DFT results

1. gas-phase dissociation Mo(tBu)Cl5 → Mo(tBu)Cl4 + Cl: PBE0-D3(BJ)//ωB97X-D3(BJ) (remark: not checked against measurements; the neutral has a lower form) BDE at 0 K 1.37 eV
2. the gas-phase dissociation Ru(C2Me2)(CO)3 → Ru(CO)3 + MeC≡CMe, C2Me2: 2-butyne: ωB97M-V//ωB97X-D3(BJ) (remark: not checked against measurements) BDE at 0 K 1.84 eV
3. removal of one hydrogen atom from an isolated GaH₂ molecule to leave GaH: PBE0-D3(BJ)//ωB97X-D3(BJ) (remark: not checked against measurements) BDE at 0 K 1.68 eV
4. the gas-phase dissociation Rh(O2CH)2 → Rh(O2CH) + O2CH: r²SCAN-D4//ωB97X-D3(BJ) (remark: not checked against measurements) BDE at 0 K 3.95 eV